RPBE on r2SCAN geometries run on hexagonal NbN (P-6m2), vacancy-assisted palladium migration, substitutional on the Nb site, paired with V_Nb (remark: not checked against measurements; activation energies built on it missed their lab check) finished: activation energy for migration within the (001) plane = 2.08 eV, upper bound on the migration barrier for three-dimensional diffusion = 3.03 eV, highest saddle-point energy for solute jumps, relative to the most stable solute–vacancy pair = 1.69 eV
PBEsol on r2SCAN geometries run on RhSi (Pnma), Pd migration by the vacancy mechanism, on Rh's site, paired with a vacancy of Rh, axes b < a < c (remark: not checked against measurements; an upper bound; activation energies built on it missed their lab check) finished: energy barrier for migration parallel to [010] = 3.10 eV, upper estimate of the hopping barrier for two-dimensional migration within the (001) plane = 3.16 eV, upper bound on the migration barrier for three-dimensional diffusion = 3.63 eV, highest saddle-point energy for solute jumps, relative to the most stable solute–vacancy pair = 2.67 eV
PBEsol on r2SCAN geometries run on cubic HfC (Fm-3m), interstitial gallium (Gaᵢ) diffusion (remark: not checked against measurements) finished: 3D migration barrier = 1.92 eV, solution energy at the highest saddle point, relative to bulk Ga = 8.90 eV
RPBE run on diffusion of the interstitial C along the coincidence interface of Si-terminated CoSi2(111) with bcc Ta(110), commensurate 5:8 supercell, rotated 24.7°, with Ta strained 0.5%/-1.5% (remark: the same calculation in r2SCAN missed its lab check; an idealized interface; the defect probably lies lower away from the interface) finished: barrier height for diffusive migration along [-101] = 1.20 eV, barrier height for diffusive migration along [1-21] = 1.20 eV
r²SCAN run on hexagonal TaSi₂ (P6₂22), interstitial rhenium (Reᵢ) diffusion (remark: not checked against measurements) finished: 3D migration barrier = 1.75 eV, solution energy at the highest saddle point, relative to bulk Re = 6.03 eV
r²SCAN run on ScAl (Pm-3m), Be migration by the vacancy mechanism, on Sc's site, paired with a vacancy of Sc (remark: not checked against measurements; the whole cell distorts, so it may depend on the cell's size; an upper bound; activation energies built on it missed their lab check) finished: 3D migration barrier = 1.67 eV, highest saddle-point energy for solute jumps, relative to the most stable solute–vacancy pair = 1.30 eV
optB86b-vdW on r2SCAN geometries run on ZrC (Fm-3m), Co migration by the vacancy mechanism, on Zr's site, paired with a vacancy of Zr (remark: not checked against measurements; a lower path may be missing; activation energies built on it missed their lab check) finished: 3D migration barrier = 4.26 eV, highest saddle-point energy for solute jumps, relative to the most stable solute–vacancy pair = 4.24 eV
r²SCAN run on IrSi (Pnma), Cu migration by the vacancy mechanism, on Si's site, paired with a vacancy of Si, axes b < a < c (remark: not checked against measurements; activation energies built on it missed their lab check) finished: energy barrier for migration parallel to [010] = 0.72 eV, upper bound on the migration barrier for three-dimensional diffusion = 1.63 eV, highest saddle-point energy for solute jumps, relative to the most stable solute–vacancy pair = 0.40 eV
PBEsol on r2SCAN geometries run on Ta2N (P-31m), Ga migration by the vacancy mechanism, on Ta's site, paired with a vacancy of Ta (remark: not checked against measurements; activation energies built on it missed their lab check) finished: activation energy for migration within the (001) plane = 3.84 eV, upper bound on the migration barrier for three-dimensional diffusion = 3.95 eV, highest saddle-point energy for solute jumps, relative to the most stable solute–vacancy pair = 3.35 eV
PBEsol on r2SCAN geometries run on cubic NiSi₂ (Fm-3m), interstitial sodium (Naᵢ) diffusion (remark: not checked against measurements) finished: 3D migration barrier = 2.14 eV, solution energy at the highest saddle point, relative to bulk Na = 5.38 eV
RPBE run on W, vacancy-assisted diffusion of substitutional gold on tungsten sites, path: the lowest for long-range travel finished: migration barrier E_m = 1.80 eV
RPBE on r2SCAN geometries run on hexagonal TaN (P-62m), interstitial ruthenium (Ruᵢ) diffusion (remark: not checked against measurements) finished: energy barrier for migration parallel to [001] = 2.34 eV, 3D migration barrier = 2.73 eV
RPBE on r2SCAN geometries run on trigonal Ni₂Al₃ (P-3m1), vacancy-assisted chromium migration, substitutional on the Al site, paired with V_Al (remark: not checked against measurements; an upper bound; activation energies built on it missed their lab check) finished: activation energy for migration within the (001) plane = 0.63 eV, upper bound on the migration barrier for three-dimensional diffusion = 1.12 eV, highest saddle-point energy for solute jumps, relative to the most stable solute–vacancy pair = 0.56 eV
r²SCAN run on diffusion of the pair of substitutional Ru and a vacancy on Ni sites along the Σ5 (310)[001] symmetric tilt grain boundary in CsCl-type NiAl (remark: not checked against measurements; a lower path may exist) finished: barrier height for diffusive migration along [001] = 2.68 eV, barrier height for diffusive migration along [1-30] = 4.44 eV, lowest-direction migration energy relative to bulk = -0.85 eV, migration barrier in the easiest direction minus the bulk's, plus the segregation energy = -1.24 eV
GGA-PBEsol run on diffusion of the Al self-interstitial along the coincidence interface of RuAl(110) with Ti(0001), commensurate 10:18 supercell, rotated 5.3°, with Ti strained -2.2%/-4.2% (remark: the same calculation in r2SCAN missed its lab check; an idealized interface; metastable, as the host can rebuild around the defect; a path might leave an antisite behind; may depend on the cell's width) finished: barrier height for diffusive migration along [001] = 2.70 eV, barrier height for diffusive migration along [1-10] = 2.70 eV
optB86b-vdW on r2SCAN geometries run on cubic OsAl (Pm-3m), vacancy-assisted nickel migration, substitutional on the Al site, paired with V_Al (remark: not checked against measurements; an upper bound; activation energies built on it missed their lab check) finished: 3D migration barrier = 3.64 eV, highest saddle-point energy for solute jumps, relative to the most stable solute–vacancy pair = 1.64 eV
r²SCAN run on diffusion of the pair of substitutional Ru and a vacancy on Cu sites along the (211) twin boundary in θ-CuAl2 (remark: not checked against measurements; a path might leave an antisite behind; may depend on the cell's width; a lower path may exist) finished: barrier height for diffusive migration along [01-1] = 1.85 eV, migration energy barrier for the in-plane direction perpendicular to [01-1] = 1.85 eV, lowest-direction migration energy relative to bulk = -0.03 eV, migration barrier in the easiest direction minus the bulk's, plus the segregation energy = -0.76 eV
optB86b-vdW on r2SCAN geometries run on orthorhombic TiSi (Pnma), vacancy-assisted gold migration, on the Si site, paired with a V_Si, axes b < c < a (remark: not checked against measurements; activation energies built on it missed their lab check) finished: energy barrier for migration parallel to [100] = 2.92 eV, upper bound on the migration barrier for three-dimensional diffusion = 3.06 eV, highest saddle-point energy for solute jumps, relative to the most stable solute–vacancy pair = 2.47 eV
RPBE on r2SCAN geometries run on hexagonal Os (P6₃/mmc), vacancy-assisted gold migration, substitutional on the Os site, paired with V_Os (remark: not checked against measurements) finished: activation energy for migration within the (001) plane = 2.99 eV, upper bound on the migration barrier for three-dimensional diffusion = 3.20 eV, highest saddle-point energy for solute jumps, relative to the most stable solute–vacancy pair = 1.66 eV, solute–vacancy binding energy (positive = attractive) = 0.61 eV
PBEsol on r2SCAN geometries run on cubic TiN (Fm-3m), interstitial chromium (Crᵢ) diffusion (remark: not checked against measurements) finished: 3D migration barrier = 0.55 eV, solution energy at the highest saddle point, relative to bulk Cr = 8.07 eV
PBEsol on r2SCAN geometries run on cubic NbC (Fm-3m), interstitial antimony (Sbᵢ) diffusion (remark: not checked against measurements; the ideal crystal is unstable in this method; a lower path may be missing) finished: 3D migration barrier = 4.55 eV, solution energy at the highest saddle point, relative to bulk Sb = 15.65 eV, E_m for the direct interstitial mechanism, solute never residing on a host site = 1.49 eV
optB86b-vdW on r2SCAN geometries run on Nb4N3 (I4/mmm), Sn migration by the vacancy mechanism, on Nb's site, paired with a vacancy of Nb (remark: not checked against measurements; activation energies built on it missed their lab check) finished: activation energy for migration within the (001) plane = 3.58 eV, upper bound on the migration barrier for three-dimensional diffusion = 4.38 eV, highest saddle-point energy for solute jumps, relative to the most stable solute–vacancy pair = 1.46 eV
RPBE on r2SCAN geometries run on cubic Ta (Im-3m), vacancy-assisted potassium migration, substitutional on the Ta site, paired with V_Ta (remark: not checked against measurements) finished: 3D migration barrier = 1.36 eV, highest saddle-point energy for solute jumps, relative to the most stable solute–vacancy pair = 1.36 eV
PBEsol on r2SCAN geometries run on tetragonal TiAlN₂ (I4₁/amd), vacancy-assisted beryllium migration, ordered alloy, substitutional on the N site, paired with a N vacancy (remark: not checked against measurements; activation energies built on it missed their lab check) finished: energy barrier for migration parallel to [010] = 2.10 eV, upper bound on the migration barrier for three-dimensional diffusion = 2.13 eV, highest saddle-point energy for solute jumps, relative to the most stable solute–vacancy pair = 1.38 eV
DD-r2SCAN run on bromellite (BeO), interstitial tungsten (Wᵢ) diffusion, path: the lowest for long-range travel within one plane, charge +2 (remark: not checked against measurements) finished: migration barrier E_m = 1.64 eV
GGA-PBEsol run on diffusion of the pair of substitutional Si and a vacancy on Al sites along the Σ5 (310)[001] symmetric tilt grain boundary in L12 Al3Sc (remark: not checked against measurements) finished: barrier height for diffusive migration along [001] = 1.53 eV, barrier height for diffusive migration along [1-30] = 2.06 eV, lowest-direction migration energy relative to bulk = 0.47 eV, migration barrier in the easiest direction minus the bulk's, plus the segregation energy = -1.05 eV
r²SCAN run on diffusion of the pair of substitutional Mg and a vacancy on Al sites along the Σ5 (310)[001] symmetric tilt grain boundary in CsCl-type IrAl (remark: not checked against measurements) finished: barrier height for diffusive migration along [001] = 1.68 eV, barrier height for diffusive migration along [1-30] = 4.79 eV, lowest-direction migration energy relative to bulk = -1.20 eV, migration barrier in the easiest direction minus the bulk's, plus the segregation energy = -1.09 eV
r²SCAN run on tetragonal Ti₂N (P4₂/mnm), interstitial rhodium (Rhᵢ) diffusion (remark: not checked against measurements) finished: energy barrier for migration parallel to [001] = 0.38 eV, 3D migration barrier = 2.25 eV, solution energy at the highest saddle point, relative to bulk Rh = 3.94 eV
RPBE run on diffusion of the pair of substitutional Ru and a vacancy on Rh sites along the Σ5 (310)[001] symmetric tilt grain boundary in CsCl-type RhAl (remark: not checked against measurements) finished: barrier height for diffusive migration along [001] = 2.27 eV, barrier height for diffusive migration along [1-30] = 4.30 eV, lowest-direction migration energy relative to bulk = -1.49 eV, migration barrier in the easiest direction minus the bulk's, plus the segregation energy = -1.67 eV
HSE run on ZnSe, interstitial sodium (Naᵢ) diffusion, path: the lowest for long-range travel, charge +1 (remark: not checked against measurements) finished: migration barrier E_m = 0.89 eV, ΔV_m (> 0 if the migration barrier rises under compression) = 6.7 Å³, slope of migration energy vs. tensile biaxial strain in the (001) plane = -22 meV/%, (∂E_m/∂ε)_min over orientations, uniaxial stress along [110], tension positive = -33 meV/%, maximum strain derivative of the migration barrier over orientations, uniaxial stress along [110] (tensile strain positive) = 11 meV/%
r²SCAN run on Ta2C (P-3m1), Os migration by the vacancy mechanism, on Ta's site, paired with a vacancy of Ta (remark: not checked against measurements; activation energies built on it missed their lab check) finished: activation energy for migration within the (001) plane = 3.42 eV, upper bound on the migration barrier for three-dimensional diffusion = 3.93 eV, highest saddle-point energy for solute jumps, relative to the most stable solute–vacancy pair = 3.42 eV
optB86b-vdW on r2SCAN geometries run on orthorhombic ZrSi₂ (Cmcm), vacancy-assisted calcium migration, replacing Si, paired with a vacancy on the Si sublattice, axis lengths c < a < b (remark: not checked against measurements; activation energies built on it missed their lab check) finished: energy barrier for migration parallel to [100] = 1.67 eV, upper estimate of the hopping barrier for two-dimensional migration within the (010) plane = 1.72 eV, upper bound on the migration barrier for three-dimensional diffusion = 2.71 eV, highest saddle-point energy for solute jumps, relative to the most stable solute–vacancy pair = 1.67 eV